Calculated properties

Q: What does PBEsol on HSE06 geometries give for Al on Hf's site next to W on Hf's site in monoclinic HfO2 in P21/c (charge 0, spin 1/2, about C1 symmetry, nucleus: O with 1 W at 1.93 Å and 2 Hf at 2.16 Å, 1.93 Å from the atom with the most spin) (remark: the sign means little, as η is near 1)?
A: The ¹⁷O nuclear quadrupole coupling e²Qq/h is -2.14 MHz.

Task: estimate the CCSD(T)//ωB97X-D3(BJ) result for the gas-phase dissociative electron attachment e⁻ + Hf(OMe)4 → Hf(OMe)3 + OCH3⁻ (remark: not checked against measurements).
Answer: thermodynamic threshold energy at 0 K 3.62 eV

Q: What does r2SCAN+rVV10//rev-vdW-DF2 give for the reaction MoCp2Cl2* → Mo(cyclo[CCHCHCHCH])CpCl2* + H* on Mo(110) precovered with 9.1 CO per nm² (1.75 nm² cell) (remark: the same calculation in rev-vdW-DF2 missed its lab check on clean surfaces' barriers; an adsorbed state may be short-lived)?
A: The E_TS − E_IS, with the adsorbed reactant as initial state is 1.31 eV.

Q: What does r2SCAN+rVV10 give for antipolar orthorhombic (Pbca) Hf0.5Zr0.5O2 with Be on 3.12% of the cation sites and compensating vacancies on 1.56% of the O sites (clamped to the polar phase's (111) plane at +2% biaxial strain, in its own lowest orientation, one quasi-random Zr16Hf15BeO63 cell)?
A: The average effective coordination number of O is 3.3 and the average first-shell bond length of O is 2.122 Å.

Q: What does r2SCAN give for interstitial C at the 90° Shockley partial in Ge in Fd-3m (Burgers vector 1/6⟨112⟩, line along ⟨110⟩, glide plane (111), core structure: glide set, with the double-period reconstruction, one defect per 16.1 Å of line) (remark: this method missed its lab check in Si; the core shifts or is rebuilt, so it depends on the defects' spacing)?
A: The E_b to the dislocation (q = 0, E_b > 0 attractive) is 2.05 eV.

Task: estimate the r2SCAN+rVV10//rev-vdW-DF2 result for cyclo[C(O)CCH2CHCCCH2CH2]* → cyclo[C(O)CCHCHCCCH2CH2]* + H* on Ir(100) (remark: not checked against measurements).
Answer: ΔE of reaction with adsorbates at infinite separation -0.21 eV

Q: What does HSE06 on r2SCAN geometries give for an O atom (neighbours In at 2.14 Å (which has 4 O), In at 2.21 Å (3 O), In at 2.23 Å (5 O), In at 2.28 Å (6 O); 3.11 Å from the defect) at an O vacancy with one H 2.2 Å away (charge 0; as H on metal; the missing O was bonded to 2 In and 1 Ga; the metals nearest to the vacant site are In at 1.7 Å, Ga at 1.9 Å, In at 2.9 Å, Zn at 3.2 Å and In at 3.4 Å) in a-InGaZnO (In:Ga:Zn = 3:1:1) (remark: not checked against measurements; a learned potential made the glass; it may ionize in a larger cell; this form is never the stable one in HSE06)?
A: The ¹⁷O isotropic hyperfine coupling constant is -47.2 MHz, the smallest-magnitude principal value of the ¹⁷O hyperfine tensor is -42.4 MHz, the intermediate-magnitude ¹⁷O A-tensor principal component is -42.6 MHz and the ¹⁷O HFC tensor principal value of greatest magnitude is -56.5 MHz.

Q: What does r2SCAN give for an In atom (bonded to 6 O at 2.07 to 2.37 Å) in amorphous indium-zinc oxide (2:1 In:Zn) (no defects, quench #6) (remark: such values missed their lab check, which had only other elements; a learned potential made the glass)?
A: The ¹¹⁵In C_Q is -260 MHz and the quadrupole asymmetry parameter η is 0.71.

Q: What does HSE06 give for an O vacancy in amorphous In-La oxide (In:La = 5:1) (mean over 3 sites with 3 In + 1 La around the O site) (remark: a learned potential made the glass; not checked against measurements; the RPA puts such levels lower in energy; some of its traps are shallow in r2SCAN, and may ionise in a larger cell; at some sites another trap is over 1 eV lower)?
A: The E_c − E_t(+2/0), both charges kept at one site is -0.53 eV.

Q: What does HSE06 on r2SCAN geometries give for an In atom (bonded to 6 O; 3.12 Å from the defect) at an O vacancy holding two H (charge 0; as two H on metals; the missing O was bonded to 1 In and 2 Ga; nearest metals In at 1.9 Å, Ga at 2.0 Å, Ga at 2.5 Å, Ga at 3.2 Å and Ga at 3.6 Å) in a-InGaZnO (In:Ga:Zn = 2:3:1) (remark: such values missed their lab check, which had only other elements; a learned potential made the glass; includes a lasting rearrangement of the glass)?
A: The ¹¹⁵In C_Q is -71 MHz.

Q: What does CCSD(T)//ωB97X-D3(BJ) give for the gas-phase dissociative ionization e⁻ + NbF4(NHMe) → NbF3(NHMe) + F⁺ + 2 e⁻ (remark: not checked against measurements)?
A: The thermodynamic threshold energy at 0 K is 22.78 eV.

Q: What does HSE06 give for O interstitial near the amorphous Al2O3/amorphous InGaZnO4 interface (interface 2, depth 6.0 Å (a-InGaZnO4), coordinated by 2 O at charge +2 and by 1 Ga, 3 In, 1 Zn at charge -2) (remark: one site in one model)?
A: The net spin moment, q = +2 is 0.00 μ_B, the length of the shortest bond formed by the O atom, with O, in the +2 charge state is 1.412 Å and the IAO atomic charge of O for the defect in charge state +2 is -0.04 e.

Task: estimate the r2SCAN result for O vacancy with added F near the amorphous La2O3/amorphous SiO2 interface (depth in a-La2O3 = 6.1 Å, relative to interface 1) (remark: one site in one model; includes a wider rearrangement of the stack; involves a charge at which the stack's own anions bond to each other; the same calculation in HSE06 missed its lab check).
Answer: +3/+1 trap level above the valence band edge of amorphous La2O3 0.65 eV

Task: estimate the PBEsol on r2SCAN geometries result for vacancy-mediated Ni diffusion in Al3Nb in I4/mmm, no. 139 (occupying the Al lattice site, associated with a missing Al atom) (remark: not checked against measurements).
Answer: solute–vacancy binding energy (positive = attractive) -0.21 eV

Q: What does r2SCAN give for the In_Os defect in AlOs in Pm-3m, no. 221 (rich limits from the elemental reference phases or the onset of spontaneous vacancy formation, neglecting secondary compound phases) (remark: not checked against measurements)?
A: The defect formation energy of dissolved In, Os-rich chemical potentials, bulk In reference is 1.09 eV and the defect formation energy of dissolved In, Al-rich chemical potentials, bulk In reference is 0.20 eV.

Task: estimate the r2SCAN+rVV10 result for the band of the bend of OH bonded to Hf and La (mixed with the bend of OH bonded to three La; one mode per cell) at the reacting site after the step O-H* + O-HfCl3* → (O)2HfCl2* + HCl (earlier: HfCl4 binds at O-H and loses Cl as HCl) on hydroxylated h-La2O3(0001) slab carrying 10.0 OH groups per nm² (1.2 nm² surface cell) (remark: not checked against measurements; one of several forms of this termination; the product may have lower forms).
Answer: infrared intensity I_⊥ (per cell, field perpendicular to the surface plane) 3.5 km/mol

Q: What does r2SCAN give for an O atom (bonded to 4 Zn at 1.93 to 1.97 Å) in amorphous gallium-zinc oxide (1:5 Ga:Zn) (no defects, quench #7) (remark: such values missed their lab check; a learned potential made the glass)?
A: The oxygen-17 quadrupolar coupling C_Q is 1.06 MHz and the quadrupole asymmetry parameter η is 0.32.

Task: estimate the rev-vdW-DF2 result for CH3CH(CH3)CH3 adsorbed on Al/Cu-terminated η2-CuAl(001) (axes b < c < a).
Answer: carbon–carbon bond length in the adsorbate 1.53 Å

Q: What does LAK on r2SCAN geometries give for an O atom (bonded to 2 Ga and 1 Zn; 2.53 Å from the defect) at an O vacancy holding one H (charge -1; as H on metal; the missing O was bonded to 2 Ga and 1 Zn; nearest metals Ga at 1.4 Å, Ga at 2.1 Å, Zn at 2.6 Å, Ga at 2.9 Å and Ga at 3.1 Å) in a-InGaZnO (In:Ga:Zn = 1:2:1) (remark: such values missed their lab check; a learned potential made the glass; it may ionize in a larger cell; metals trap two of the electrons, and in HSE06 such forms are almost never as stable as charge +1)?
A: The oxygen-17 quadrupolar coupling C_Q is 4.70 MHz.

Task: estimate the collision-limit rate theory on CCSD(T)//ωB97X-D3(BJ) result for the gas-phase protolysis MoOCl3 + H2O2 → MoO(OOH)Cl2 + HCl (remark: the same calculation in ωB97M-V missed its lab check on rates; no saddle was found, and the real rate may be far lower; a second search found a slower path, over a saddle).
Answer: upper limit to log₁₀ k at 100 °C (high-pressure limit, k in cm³ molecule⁻¹ s⁻¹) -9.4, upper limit to log₁₀ k at 200 °C (high-pressure limit, k in cm³ molecule⁻¹ s⁻¹) -9.4, upper limit to log₁₀ k at 300 °C (high-pressure limit, k in cm³ molecule⁻¹ s⁻¹) -9.5 and upper limit to log₁₀ k at 400 °C (high-pressure limit, k in cm³ molecule⁻¹ s⁻¹) -9.5

Q: What does r2SCAN give for Hf0.5Zr0.5O2 (polar orthorhombic Pca2₁) doped with Ba on 3.12% of the cation sublattice and charge-balanced by vacancies on 1.56% of O sites ((001)-oriented film at 0% epitaxial strain, biaxial, one Zr16Hf15BaO63 special quasirandom structure, uniform switching through the t-phase) (remark: the same calculation in r2SCAN+rVV10 missed its lab check; the tetragonal structure is no minimum here, so the path may pass by others; real films switch at far lower fields)?
A: The ideal coercive field from the steepest point of the switching energy profile, forward is 12.0 MV/cm and the intrinsic coercive field from the maximum slope of the switching path, backward is 5.6 MV/cm.

Q: What does DD-RSH-CAM give for the Ag_Al defect in ordered Ga0.125Al0.875N in Cm, no. 8 (ordered alloy, Wyckoff position 2a, coordinated by 4 N at an average distance of 1.90 Å)?
A: The nearest-neighbor Ag-N distance (charge state -2) is 2.25 Å and the displacement of Ag from the lattice site in charge state -2 is 0.11 Å.

Q: What does RPBE//r2SCAN+rVV10 give for the etch reaction AgCl(s) + HCOOH(g) → Ag(HCOO)(g) + HCl(g) of bulk solid phase of AgCl in Fm-3m (remark: only r2SCAN+rVV10 has a lab check's verdict)?
A: The overall ΔE per removed atom is 1.66 eV.

Q: What does LAK ΔSCF on r2SCAN geometries give for a Ga atom (with a share of the trapped electrons; neighbours O at 1.90, 1.91 and 1.95 Å; nearest metal Ga at 2.50 Å; 1.36 Å from the defect) at an O vacancy (charge 0; the missing O was bonded to 3 Ga; nearest metals Ga at 1.4 Å, Ga at 1.8 Å, Ga at 2.2 Å, Ga at 3.4 Å and Ga at 3.4 Å) in amorphous In-Ga oxide (In:Ga = 1:5) (remark: not checked against measurements; a learned potential made the glass)?
A: The Ga 2p XPS binding energy shift vs. the mean over Ga atoms in the defect-free film is -0.47 eV.

Q: What does r2SCAN give for an In atom (neighbours O at 2.15, 2.16, 2.16, 2.19 and 2.21 Å; nearest metal In at 3.25 Å; 4.23 Å from the defect) at an O vacancy holding one H (charge 0; as H on metal; the missing O was bonded to 2 In and 2 Zn; nearest metals Zn at 2.0 Å, In at 2.1 Å, In at 2.1 Å, Zn at 3.2 Å and Zn at 3.5 Å) in amorphous In-Ga-Zn oxide (In:Ga:Zn = 5:1:3) (remark: a learned potential made the glass; it may ionize in a larger cell; this form is never the stable one in HSE06)?
A: The local s spin magnetization inside the PAW sphere is 0.002 electrons, the on-site p spin magnetisation within the PAW radius is 0.000 electrons and the l = 2 spin population in the atom's PAW augmentation sphere is 0.000 electrons.

Q: What does PBEsol on rescaled r2SCAN geometries give for decohesion at a (001) layer of oxygen atoms substituting for silicon in MoSi2 in I4/mmm, no. 139 (C11b, O areal density 2.44 atoms/nm², i.e. 1 per 4 primitive cells of the cleavage plane, no net charge, cleavage between layers separated by 1.33 Å, symmetric Si termination) (remark: not checked against measurements)?
A: The W_sep(with O) − W_sep(pure) per O atom for rigid cleavage is -2.20 eV, the peak cohesive stress in unrelaxed cleavage, approximated by the stress at r2SCAN's peak-stress opening is 30.7 GPa and the relative shift of the maximum traction from the pure-crystal value, estimated at the opening of maximum traction in r2SCAN is -14.5 %.

Q: What does r2SCAN+rVV10 give for a top Ti atom (originally bonded to 5 O) carrying 3 dmae (the surface has 3 H on its O atoms; dmae = 2-dimethylaminoethoxide) on bare anatase TiO2(101) (1.55 nm² supercell) (remark: a state may be metastable; crowded by its periodic images)?
A: The atoms-in-molecules (AIM) Bader charge of Ti is 2.35 e, the total Bader charge of the ligands is -1.58 e, the outward relaxation of the Ti atom is 0.38 Å, the length of the shortest bond between Ti and a surface atom is 1.91 Å and the number of remaining Ti–surface bonds is 3.

Task: estimate the PBEsol on rescaled r2SCAN geometries result for a free-standing 0.61 nm thick (11-20) film of Cu2Al3 in P-3m1 (3 atomic layers, 300 K, current along [1-100]) (remark: not checked against measurements).
Answer: ballistic conductance per unit width for a Fermi level shift of -0.2 eV 6.37 G₀/nm, ballistic conductance per unit width for a Fermi level shift of -0.1 eV 6.48 G₀/nm, ballistic conductance per unit width for a Fermi level shift of +0.1 eV 5.65 G₀/nm and ballistic conductance per unit width for a Fermi level shift of +0.2 eV 5.92 G₀/nm

Task: estimate the RPBE result for a single Al adatom at a B-type step on Al(111) with W in every other edge site (remark: the same calculation in r2SCAN+rVV10 missed its lab check on metal adatoms; the added element's arrangement is assumed).
Answer: E_ads(step foot) relative to the gas-phase atom (negative = exothermic) -3.439 eV

Task: estimate the B3LYP-D4/C-PCM with no outer waters result for [Ce(C3H5O3)(H2O)7]²⁺ dissolved in water (tricapped trigonal prismatic, doublet, ligand bound by 1 alcohol OH and 1 carboxyl O, protonated at coordinated alcohol O; ligand, in any protonation state: L-lactate).
Answer: oxygen–hydrogen bond length for the most positive hydrogen 0.971 Å, ZPE 652.2 kJ/mol and cerium coordination number (CN) 9

Q: What does RPBE//r2SCAN+rVV10 give for the reaction SiH3* → SiH2* + H* (further dissociation; following SiH3(NiPr2) → SiH3* + NiPr2*; the grafted Si is bonded to one N of the surface) on bare β-Si3N4(0001) (1.50 nm² cell) (remark: not checked against measurements)?
A: The energy barrier is 0.46 eV and the reverse barrier height is 0.20 eV.

Q: What does r2SCAN give for the Na_Ni defect in Ni2Si in Pnma, no. 62 (energetically preferred site among the inequivalent ones) (remark: not checked against measurements)?
A: The heat of solution of sodium (references: bulk Na and bulk Ni) is 2.66 eV.